DFT results

When the V₂WMo (110) surface (Fm3̄m) is calculated with r2SCAN meta-GGA, the adsorption energy of S by r2SCAN is -3.40 eV and the adsorption energy of H less that of S by r2SCAN is 2.39 eV.